Ti3CN (P3112), face: (1 1 4) by r²SCAN => Wulff-averaged surface energy 2.01 J/m², proportion of the equilibrium particle surface occupied by the dominant facet type 95 %, flatness of the crystal's equilibrium form 1.05, elongation of the equilibrium morphology 1, ΔE_f (5 nm particle) -1.109 eV atom⁻¹, {114} Wulff area fraction 0.0 %
Mg4Au2O3 (#164) by r²SCAN => Wulff-averaged surface energy 0.81 J/m², proportion of the equilibrium particle surface occupied by the dominant facet type 69 %, flatness of the crystal's equilibrium form 1.02, elongation of the equilibrium morphology 1, sphericity Ψ of the equilibrium particle shape 0.86, ΔE_f (5 nm particle) -1.938 eV atom⁻¹
CsY6Ni3Si3Cl6 (#189) by r2SCAN+rVV10 => Wulff-averaged surface energy 0.45 J/m², proportion of the equilibrium particle surface occupied by the dominant facet type 64 %, flatness of the crystal's equilibrium form 3.97, elongation of the equilibrium morphology 1, sphericity Ψ of the equilibrium particle shape 0.68, ΔE_f (5 nm particle) -1.568 eV atom⁻¹
CsCuSnSe3 (Cmcm) by r2SCAN+rVV10 => Wulff-averaged surface energy 0.36 J/m², flatness of the crystal's equilibrium form 1.1, elongation of the equilibrium morphology 1.08, sphericity Ψ of the equilibrium particle shape 0.94, ΔE_f (5 nm particle) -0.592 eV atom⁻¹
K2Zn3Se4 (P-4m2) by r2SCAN+rVV10 => Wulff-averaged surface energy 0.33 J/m², proportion of the equilibrium particle surface occupied by the dominant facet type 52 %, flatness of the crystal's equilibrium form 1.7, elongation of the equilibrium morphology 1, sphericity Ψ of the equilibrium particle shape 0.88, ΔE_f (5 nm particle) -0.885 eV atom⁻¹
Hf2TaC2Sb (P63/mmc) by r²SCAN => Wulff-averaged surface energy 1.41 J/m², proportion of the equilibrium particle surface occupied by the dominant facet type 54 %, flatness of the crystal's equilibrium form 1.52, elongation of the equilibrium morphology 1, sphericity Ψ of the equilibrium particle shape 0.88, ΔE_f (5 nm particle) -0.596 eV atom⁻¹
RuIr3 (#194) by r²SCAN => Wulff-averaged surface energy 2.76 J/m², proportion of the equilibrium particle surface occupied by the dominant facet type 40 %, flatness of the crystal's equilibrium form 1.04, elongation of the equilibrium morphology 1, sphericity Ψ of the equilibrium particle shape 0.95, ΔE_f (5 nm particle) 0.305 eV atom⁻¹
CdTe2 (#205) by r2SCAN+rVV10 => Wulff-averaged surface energy 0.38 J/m², proportion of the equilibrium particle surface occupied by the dominant facet type 62 %, flatness of the crystal's equilibrium form 1, elongation of the equilibrium morphology 1, sphericity Ψ of the equilibrium particle shape 0.92, ΔE_f (5 nm particle) -0.210 eV atom⁻¹
molybdic oxide (#5) by r²SCAN => Wulff-averaged surface energy 0.16 J/m², proportion of the equilibrium particle surface occupied by the dominant facet type 45 %, flatness of the crystal's equilibrium form 1.42, ΔE_f (5 nm particle) -1.983 eV atom⁻¹
LiInN (P63/mmc) by r²SCAN => Wulff-averaged surface energy 0.85 J/m², proportion of the equilibrium particle surface occupied by the dominant facet type 48 %, flatness of the crystal's equilibrium form 1.65, elongation of the equilibrium morphology 1, sphericity Ψ of the equilibrium particle shape 0.83, ΔE_f (5 nm particle) -0.256 eV atom⁻¹
Nd5Zn4I (#123) by r2SCAN+rVV10 => Wulff-averaged surface energy 0.51 J/m², proportion of the equilibrium particle surface occupied by the dominant facet type 66 %, flatness of the crystal's equilibrium form 3.81, elongation of the equilibrium morphology 1, ΔE_f (5 nm particle) -0.316 eV atom⁻¹
NaLa4Co2Zn2B2 (I4/mmm) by r2SCAN+rVV10 => Wulff-averaged surface energy 0.79 J/m², proportion of the equilibrium particle surface occupied by the dominant facet type 53 %, flatness of the crystal's equilibrium form 2.62, elongation of the equilibrium morphology 1, sphericity Ψ of the equilibrium particle shape 0.80, ΔE_f (5 nm particle) -0.108 eV atom⁻¹
Al2Hf3N6 (#166) by r2SCAN+rVV10 => Wulff-averaged surface energy 1.64 J/m², proportion of the equilibrium particle surface occupied by the dominant facet type 44 %, flatness of the crystal's equilibrium form 1.85, elongation of the equilibrium morphology 1, sphericity Ψ of the equilibrium particle shape 0.86, ΔE_f (5 nm particle) -1.577 eV atom⁻¹
In4GeTe4 (#205) by r2SCAN+rVV10 => Wulff-averaged surface energy 0.51 J/m², proportion of the equilibrium particle surface occupied by the dominant facet type 31 %, flatness of the crystal's equilibrium form 1, elongation of the equilibrium morphology 1, sphericity Ψ of the equilibrium particle shape 0.97, ΔE_f (5 nm particle) -0.211 eV atom⁻¹
Cd (P63/mmc), face: (0 0 1) by r2SCAN+rVV10 => Wulff-averaged surface energy 0.60 J/m², flatness of the crystal's equilibrium form 1.43, elongation of the equilibrium morphology 1, ΔE_f (5 nm particle) 0.116 eV atom⁻¹, {0001} Wulff area fraction 38 % [lab value: Cd (phase not stated): mean surface energy 0.67 J/m² (573 K)]
ThHf2N3 (#164) by r²SCAN => Wulff-averaged surface energy 1.63 J/m², proportion of the equilibrium particle surface occupied by the dominant facet type 79 %, flatness of the crystal's equilibrium form 1, elongation of the equilibrium morphology 1.05, sphericity Ψ of the equilibrium particle shape 0.85, ΔE_f (5 nm particle) -1.648 eV atom⁻¹
In2Nb3HS6 (#165), face: (0 0 1) by r2SCAN+rVV10 => Wulff-averaged surface energy 0.46 J/m², proportion of the equilibrium particle surface occupied by the dominant facet type 66 %, flatness of the crystal's equilibrium form 4.39, elongation of the equilibrium morphology 1, sphericity Ψ of the equilibrium particle shape 0.66, ΔE_f (5 nm particle) -0.905 eV atom⁻¹
HgSn13Se26 (#148) by r2SCAN+rVV10 => Wulff-averaged surface energy 0.31 J/m², proportion of the equilibrium particle surface occupied by the dominant facet type 51 %, flatness of the crystal's equilibrium form 2.69, elongation of the equilibrium morphology 1, ΔE_f (5 nm particle) -0.349 eV atom⁻¹
Zn5Se4F2 (#141) by r2SCAN+rVV10 => Wulff-averaged surface energy 0.69 J/m², proportion of the equilibrium particle surface occupied by the dominant facet type 50 %, flatness of the crystal's equilibrium form 1, elongation of the equilibrium morphology 1.36, sphericity Ψ of the equilibrium particle shape 0.87, ΔE_f (5 nm particle) -1.169 eV atom⁻¹
dhcp aluminum (#194) by r²SCAN => Wulff-averaged surface energy 0.97 J/m², proportion of the equilibrium particle surface occupied by the dominant facet type 49 %, flatness of the crystal's equilibrium form 1, elongation of the equilibrium morphology 1, sphericity Ψ of the equilibrium particle shape 0.93, ΔE_f (5 nm particle) 0.140 eV atom⁻¹ [lab value: Al (fcc, Fm-3m): mean surface energy 1.14 J/m²]
HgZn3 (P63/mmc), face: (0 0 1) by r²SCAN (remark: with most of the surface rearranged) => Wulff-averaged surface energy 0.40 J/m², flatness of the crystal's equilibrium form 2.17, elongation of the equilibrium morphology 1, ΔE_f (5 nm particle) 0.149 eV atom⁻¹, {001} Wulff area fraction 42 %
pseudobrookite Sc2TiO5 by r²SCAN => Wulff-averaged surface energy 0.98 J/m², proportion of the equilibrium particle surface occupied by the dominant facet type 46 %, flatness of the crystal's equilibrium form 1.19, elongation of the equilibrium morphology 1.05, sphericity Ψ of the equilibrium particle shape 0.87, ΔE_f (5 nm particle) -3.551 eV atom⁻¹
LiZnGaSi3S3 (C2/m) by r2SCAN+rVV10 => Wulff-averaged surface energy 0.60 J/m², proportion of the equilibrium particle surface occupied by the dominant facet type 60 %, flatness of the crystal's equilibrium form 2.87, elongation of the equilibrium morphology 1.07, sphericity Ψ of the equilibrium particle shape 0.74, ΔE_f (5 nm particle) -0.586 eV atom⁻¹
Cs5Na4Te4 (#139) by r2SCAN+rVV10 => Wulff-averaged surface energy 0.21 J/m², proportion of the equilibrium particle surface occupied by the dominant facet type 52 %, flatness of the crystal's equilibrium form 2.61, elongation of the equilibrium morphology 1, sphericity Ψ of the equilibrium particle shape 0.80, ΔE_f (5 nm particle) -1.043 eV atom⁻¹